- one Au adatom on the Cu(100) surface biaxially compressed by 1.5%: r²SCAN+rVV10 shortest distance to an Cu atom at the transition state of the lowest-barrier hop 2.44 Å, saddle-point height over the outermost atom of the clean surface, lowest-energy hopping path 2.05 Å, atoms-in-molecules (AIM) charge at the saddle point of the minimum-barrier hop -0.36 e, absolute Hirshfeld spin moment of the adatom at the saddle point of the easiest hop 0.00 μB